crystal	space group	functional	result
orthorhombic VNiRuPt	Pmmm	r2SCAN	unscreened free-carrier plasma energy ħω_p 4.82 eV; minimum Drude plasma frequency over polarization directions 4.64 eV; −ε1/ε2 at 633 nm 0.01; total solar absorptance of an opaque surface 34 %; daylight transmittance of a 10 nm film 8 %; hyperbolic bandwidth 0.00 eV
Y2RhIr3Si4	P-4m2	r2SCAN	unscreened free-carrier plasma energy ħω_p 4.10 eV; minimum Drude plasma frequency over polarization directions 3.72 eV; total solar absorptance of an opaque surface 46 %; daylight transmittance of a 10 nm film 31 %; average interband ε₂ between 800 and 2500 nm 25
rhombohedral CaPd2Pt	R-3m	r2SCAN	unscreened free-carrier plasma energy ħω_p 3.22 eV; minimum Drude plasma frequency over polarization directions 2.87 eV; energy of the lowest-lying plasmon 8.92 eV; −ε1/ε2 at 633 nm 0.46; total solar absorptance of an opaque surface 37 %; daylight transmittance of a 10 nm film 26 %
orthorhombic Hf3PdPt2In2Al	Amm2	r2SCAN	unscreened free-carrier plasma energy ħω_p 3.04 eV; minimum Drude plasma frequency over polarization directions 0.85 eV; energy of the lowest-lying plasmon 14.50 eV; total solar absorptance of an opaque surface 46 %; daylight transmittance of a 10 nm film 17 %; hyperbolic bandwidth 0.41 eV
monoclinic Sc6AuAs2Se3	C2/m	r2SCAN	unscreened free-carrier plasma energy ħω_p 2.39 eV; minimum Drude plasma frequency over polarization directions 1.70 eV; energy of the lowest-lying plasmon 16.53 eV; total solar absorptance of an opaque surface 56 %; daylight transmittance of a 10 nm film 51 %; hyperbolic bandwidth 0.00 eV
CsCl-type RhBe	-	r2SCAN	unscreened free-carrier plasma energy ħω_p 8.81 eV; energy of the lowest-lying plasmon 23.21 eV; −ε1/ε2 at 633 nm 1.7; total solar absorptance of an opaque surface 25 %; daylight transmittance of a 10 nm film 49 %; average interband ε₂ between 800 and 2500 nm 13
Nb2Rh3In	P4/mmm	r2SCAN	unscreened free-carrier plasma energy ħω_p 5.59 eV; minimum Drude plasma frequency over polarization directions 5.14 eV; energy of the lowest-lying plasmon 12.32 eV; −ε1/ε2 at 633 nm 0.00; total solar absorptance of an opaque surface 38 %; daylight transmittance of a 10 nm film 16 %
monoclinic Ta4Nb2C5	C2/m	r2SCAN	unscreened free-carrier plasma energy ħω_p 3.85 eV; minimum Drude plasma frequency over polarization directions 3.42 eV; energy of the lowest-lying plasmon 23.46 eV; −ε1/ε2 at 633 nm 0.12; total solar absorptance of an opaque surface 39 %; daylight transmittance of a 10 nm film 19 %
orthorhombic ScZr	Pmmn	r2SCAN	unscreened free-carrier plasma energy ħω_p 3.27 eV; minimum Drude plasma frequency over polarization directions 2.82 eV; energy of the lowest-lying plasmon 8.57 eV; total solar absorptance of an opaque surface 42 %; daylight transmittance of a 10 nm film 19 %; hyperbolic bandwidth 0.00 eV
tetragonal Ca5InSn4	P4/mmm	r2SCAN	unscreened free-carrier plasma energy ħω_p 5.31 eV; minimum Drude plasma frequency over polarization directions 1.92 eV; energy of the lowest-lying plasmon 12.10 eV; −ε1/ε2 at 633 nm 0.97; total solar absorptance of an opaque surface 36 %; daylight transmittance of a 10 nm film 48 %
cubic VMnRuGa	F-43m	r2SCAN	unscreened free-carrier plasma energy ħω_p 1.93 eV; energy of the lowest-lying plasmon 7.35 eV; total solar absorptance of an opaque surface 42 %; daylight transmittance of a 10 nm film 16 %; average interband ε₂ between 800 and 2500 nm 42
MnFeAl2	Pmmm	r2SCAN	unscreened free-carrier plasma energy ħω_p 3.31 eV; minimum Drude plasma frequency over polarization directions 2.73 eV; energy of the lowest-lying plasmon 18.00 eV; total solar absorptance of an opaque surface 49 %; daylight transmittance of a 10 nm film 25 %; hyperbolic bandwidth 0.00 eV
orthorhombic Ba2Pd3Si5	Ibam	r2SCAN	unscreened free-carrier plasma energy ħω_p 3.06 eV; minimum Drude plasma frequency over polarization directions 2.90 eV; energy of the lowest-lying plasmon 12.67 eV; −ε1/ε2 at 633 nm 0.25; total solar absorptance of an opaque surface 43 %; daylight transmittance of a 10 nm film 37 %
tetragonal La2Ga3Al5	P-4m2	r2SCAN	unscreened free-carrier plasma energy ħω_p 4.69 eV; minimum Drude plasma frequency over polarization directions 4.47 eV; energy of the lowest-lying plasmon 13.53 eV; −ε1/ε2 at 633 nm 0.24; total solar absorptance of an opaque surface 35 %; daylight transmittance of a 10 nm film 18 %
tetragonal Y2Al2Ge2C	I4/mmm	r2SCAN	unscreened free-carrier plasma energy ħω_p 2.63 eV; minimum Drude plasma frequency over polarization directions 2.29 eV; energy of the lowest-lying plasmon 15.89 eV; total solar absorptance of an opaque surface 49 %; daylight transmittance of a 10 nm film 21 %; hyperbolic bandwidth 0.00 eV
tetragonal La2RhPt3Al4	P-4m2	r2SCAN	unscreened free-carrier plasma energy ħω_p 3.86 eV; minimum Drude plasma frequency over polarization directions 2.84 eV; energy of the lowest-lying plasmon 14.06 eV; −ε1/ε2 at 633 nm 0.34; total solar absorptance of an opaque surface 40 %; daylight transmittance of a 10 nm film 31 %
tetragonal SrAg3Ge	I4mm	r2SCAN	unscreened free-carrier plasma energy ħω_p 4.00 eV; minimum Drude plasma frequency over polarization directions 3.76 eV; energy of the lowest-lying plasmon 8.72 eV; total solar absorptance of an opaque surface 44 %; daylight transmittance of a 10 nm film 21 %; hyperbolic bandwidth 0.00 eV
tetragonal Sc2Pd9Pt	P4/mmm	r2SCAN	unscreened free-carrier plasma energy ħω_p 3.76 eV; minimum Drude plasma frequency over polarization directions 2.50 eV; energy of the lowest-lying plasmon 8.69 eV; total solar absorptance of an opaque surface 39 %; daylight transmittance of a 10 nm film 20 %; hyperbolic bandwidth 0.00 eV
Sc6Ag5Al	Cmmm	r2SCAN	unscreened free-carrier plasma energy ħω_p 3.44 eV; minimum Drude plasma frequency over polarization directions 3.16 eV; energy of the lowest-lying plasmon 11.49 eV; −ε1/ε2 at 633 nm 0.19; total solar absorptance of an opaque surface 44 %; daylight transmittance of a 10 nm film 43 %
tetragonal YbNi2P2	I4/mmm	r2SCAN	unscreened free-carrier plasma energy ħω_p 4.29 eV; minimum Drude plasma frequency over polarization directions 3.95 eV; energy of the lowest-lying plasmon 17.75 eV; total solar absorptance of an opaque surface 48 %; daylight transmittance of a 10 nm film 37 %; hyperbolic bandwidth 0.00 eV
FeNi9Ge2	P4/mmm	r2SCAN	unscreened free-carrier plasma energy ħω_p 2.56 eV; minimum Drude plasma frequency over polarization directions 2.19 eV; energy of the lowest-lying plasmon 17.48 eV; −ε1/ε2 at 633 nm 0.51; total solar absorptance of an opaque surface 32 %; daylight transmittance of a 10 nm film 18 %
orthorhombic Hf2ZrIr2In3	Amm2	r2SCAN	unscreened free-carrier plasma energy ħω_p 3.38 eV; minimum Drude plasma frequency over polarization directions 2.16 eV; energy of the lowest-lying plasmon 14.87 eV; total solar absorptance of an opaque surface 41 %; daylight transmittance of a 10 nm film 17 %; hyperbolic bandwidth 0.07 eV
orthorhombic Sc3Sn7	Cmmm	r2SCAN	unscreened free-carrier plasma energy ħω_p 4.15 eV; minimum Drude plasma frequency over polarization directions 3.01 eV; energy of the lowest-lying plasmon 14.16 eV; −ε1/ε2 at 633 nm 0.34; total solar absorptance of an opaque surface 31 %; daylight transmittance of a 10 nm film 16 %
tetragonal YZrSb	P4/nmm	r2SCAN+rVV10	unscreened free-carrier plasma energy ħω_p 3.30 eV; minimum Drude plasma frequency over polarization directions 2.02 eV; energy of the lowest-lying plasmon 15.77 eV; total solar absorptance of an opaque surface 52 %; daylight transmittance of a 10 nm film 36 %; hyperbolic bandwidth 0.00 eV
LaAuIn	P-62m	r2SCAN	unscreened free-carrier plasma energy ħω_p 2.78 eV; minimum Drude plasma frequency over polarization directions 2.13 eV; energy of the lowest-lying plasmon 12.19 eV; −ε1/ε2 at 633 nm 0.15; total solar absorptance of an opaque surface 42 %; daylight transmittance of a 10 nm film 21 %
BaAgAuZn	R3m	r2SCAN	unscreened free-carrier plasma energy ħω_p 4.97 eV; minimum Drude plasma frequency over polarization directions 3.13 eV; energy of the lowest-lying plasmon 7.38 eV; −ε1/ε2 at 633 nm 1.1; total solar absorptance of an opaque surface 34 %; daylight transmittance of a 10 nm film 45 %
tetragonal PdCu2Al4	I4/mmm	r2SCAN	unscreened free-carrier plasma energy ħω_p 6.75 eV; minimum Drude plasma frequency over polarization directions 6.63 eV; energy of the lowest-lying plasmon 16.28 eV; total solar absorptance of an opaque surface 34 %; daylight transmittance of a 10 nm film 15 %; hyperbolic bandwidth 0.00 eV
Pd3Au3Al2	P-62m	r2SCAN	unscreened free-carrier plasma energy ħω_p 6.23 eV; minimum Drude plasma frequency over polarization directions 5.86 eV; −ε1/ε2 at 633 nm 0.73; total solar absorptance of an opaque surface 34 %; daylight transmittance of a 10 nm film 42 %; hyperbolic bandwidth 0.00 eV
tetragonal Fe2CoGaN	P4/mmm	r2SCAN	unscreened free-carrier plasma energy ħω_p 3.32 eV; minimum Drude plasma frequency over polarization directions 2.79 eV; energy of the lowest-lying plasmon 16.52 eV; total solar absorptance of an opaque surface 48 %; daylight transmittance of a 10 nm film 29 %; hyperbolic bandwidth 0.00 eV
La4Ni3Au	Pmm2	r2SCAN	unscreened free-carrier plasma energy ħω_p 4.00 eV; minimum Drude plasma frequency over polarization directions 3.28 eV; energy of the lowest-lying plasmon 11.47 eV; −ε1/ε2 at 633 nm 0.10; total solar absorptance of an opaque surface 41 %; daylight transmittance of a 10 nm film 24 %
cubic ScNiRhIn	F-43m	r2SCAN	unscreened free-carrier plasma energy ħω_p 5.03 eV; energy of the lowest-lying plasmon 13.35 eV; total solar absorptance of an opaque surface 45 %; daylight transmittance of a 10 nm film 33 %; average interband ε₂ between 800 and 2500 nm 22
V2Rh3Zn	P4/mmm	r2SCAN	unscreened free-carrier plasma energy ħω_p 4.74 eV; minimum Drude plasma frequency over polarization directions 3.61 eV; energy of the lowest-lying plasmon 12.08 eV; −ε1/ε2 at 633 nm 0.13; total solar absorptance of an opaque surface 35 %; daylight transmittance of a 10 nm film 13 %